Calculations on triclinic Li₂Sr₆Cr₂ON₈ [P1̄] with r2SCAN (remark: without LO-TO splitting) yield a highest optical phonon frequency at Γ of 860 cm⁻¹.

With r2SCAN, we obtain for orthorhombic Li₃IrH₆ [Pnma] (remark: has imaginary modes; without LO-TO splitting) a highest optical phonon frequency at Γ of 2233 cm⁻¹.

With r2SCAN, we obtain for monoclinic Sr₂ScIrO₆ [C2/m] (remark: has imaginary modes; without LO-TO splitting) a highest optical phonon frequency at Γ of 805 cm⁻¹.

With r2SCAN, we obtain for alpha-HC(NH2)2SnI3 [Amm2] (remark: has imaginary modes; without LO-TO splitting) a highest optical phonon frequency at Γ of 3630 cm⁻¹.

Calculations on 3R-NbSe₂ with r2SCAN+rVV10 (remark: without LO-TO splitting) yield a highest optical phonon frequency at Γ of 295 cm⁻¹.

Calculations on VMo3Se8 [P-6m2] with r2SCAN+rVV10 (remark: without LO-TO splitting) yield a highest optical phonon frequency at Γ of 360 cm⁻¹.

With r2SCAN, we obtain for Ca2PtGe3 [P6/mmm] (remark: without LO-TO splitting) a highest optical phonon frequency at Γ of 260 cm⁻¹.

Calculations on orthorhombic Ca₂Ga₂O₅ [Ima2] with r2SCAN (remark: without LO-TO splitting) yield a highest optical phonon frequency at Γ of 755 cm⁻¹.

With PBEsol+U, we obtain for orthorhombic Ag₃P₂O₇ [Imma] (remark: without LO-TO splitting) a highest optical phonon frequency at Γ of 1110 cm⁻¹.

Calculations on monoclinic VSiO₃ [C2/c] with r2SCAN+U (remark: without LO-TO splitting) yield a highest optical phonon frequency at Γ of 1054 cm⁻¹.

With r2SCAN, we obtain for Li4As2O7 [P-1] (remark: without LO-TO splitting) a highest optical phonon frequency at Γ of 899 cm⁻¹.

Calculations on orthorhombic BaBi(SeO₃)₂Cl [Cmc2₁] with r2SCAN (remark: without LO-TO splitting) yield a highest optical phonon frequency at Γ of 822 cm⁻¹.

Calculations on triclinic Gd₃(BO₃)S₃ [P1̄] with r2SCAN (remark: without LO-TO splitting) yield a highest optical phonon frequency at Γ of 1300 cm⁻¹.

With r2SCAN, we obtain for orthorhombic LiEuTiO₄ [Pbcm] (remark: has imaginary modes; without LO-TO splitting) a highest optical phonon frequency at Γ of 857 cm⁻¹.

Calculations on trigonal BaRu(AsO₄)₂ [P3̄] with r2SCAN (remark: without LO-TO splitting) yield a highest optical phonon frequency at Γ of 896 cm⁻¹.

Calculations on tetragonal CaPd₂P₂ [I4/mmm] with r2SCAN (remark: without LO-TO splitting) yield a highest optical phonon frequency at Γ of 457 cm⁻¹.

Calculations on Mg2Ni2Ta2O9 [P-3c1] with r2SCAN+U (remark: without LO-TO splitting) yield a highest optical phonon frequency at Γ of 811 cm⁻¹.

With r2SCAN, we obtain for tetragonal RbZn₄As₃ [P4/mmm] (remark: without LO-TO splitting) a highest optical phonon frequency at Γ of 233 cm⁻¹.

Calculations on orthorhombic Er₂Y₅Pd₂Te₂ [Imm2] with r2SCAN (remark: without LO-TO splitting) yield a highest optical phonon frequency at Γ of 162 cm⁻¹.

Calculations on monoclinic MgMn₃CrO₈ [Cm] with r2SCAN+U (remark: without LO-TO splitting) yield a highest optical phonon frequency at Γ of 672 cm⁻¹.

When K2PdCl4 (P4/mmm) is measured, the highest zone-centre phonon is 336 cm⁻¹ (vibrational spectroscopy). With r2SCAN+rVV10, we obtain for tetragonal K₂PdCl₄ [P4/mmm] (remark: without LO-TO splitting) a highest optical phonon frequency at Γ of 326 cm⁻¹.

With r2SCAN, we obtain for monoclinic Pr₂Te₄O₁₁ [C2/c] (remark: without LO-TO splitting) a highest optical phonon frequency at Γ of 794 cm⁻¹.

Calculations on hexagonal LaMg₂ZnP₃ [P6₃/mmc] with r2SCAN (remark: without LO-TO splitting) yield a highest optical phonon frequency at Γ of 423 cm⁻¹.

With r2SCAN, we obtain for orthorhombic HoPS [Pnma] (remark: without LO-TO splitting) a highest optical phonon frequency at Γ of 414 cm⁻¹.

Calculations on Sr2Zn(BO3)2 [C2/m] with r2SCAN (remark: without LO-TO splitting) yield a highest optical phonon frequency at Γ of 1265 cm⁻¹.

Calculations on orthorhombic Pb₃O₂Br₂ [Pnma] with r2SCAN+rVV10 (remark: without LO-TO splitting) yield a highest optical phonon frequency at Γ of 489 cm⁻¹.

Calculations on Ca3B2N4 [Pnnm] with r2SCAN (remark: without LO-TO splitting) yield a highest optical phonon frequency at Γ of 1816 cm⁻¹.

With r2SCAN+U, we obtain for trigonal Ba₄SrMn₂O₉ [P321] (remark: without LO-TO splitting) a highest optical phonon frequency at Γ of 619 cm⁻¹.

When CsC10 (Im-3) is measured, the highest zone-centre phonon is 1480.5 cm⁻¹ (film, highest Raman-active mode, Raman scattering). With r2SCAN, we obtain for cubic CsC₁₀ [Im3̄] (remark: without LO-TO splitting) a highest optical phonon frequency at Γ of 1512 cm⁻¹.

Calculations on V5Sb4 [I4/m] with r2SCAN (remark: without LO-TO splitting) yield a highest optical phonon frequency at Γ of 280 cm⁻¹.

Calculations on orthorhombic Rb₃Fe₂S₄ [Pnma] with r2SCAN+rVV10 (remark: without LO-TO splitting) yield a highest optical phonon frequency at Γ of 375 cm⁻¹.

Calculations on hexagonal TlCu(CO₃)(OH) [P6₃/m] with r2SCAN+rVV10 (remark: without LO-TO splitting) yield a highest optical phonon frequency at Γ of 3766 cm⁻¹.